{"compound": "Ag1 In1 Sn2", "space_group": "P4/mmm", "method": "SCAN+rVV10", "calculated electronic band gap [eV]": 0.00}
{"compound": "Ag1 Cl5 Li4", "space_group": "R3m", "system": "uniaxial [1-100] strain of +1%", "method": "HSE12s", "calculated electronic band gap [eV]": 4.40}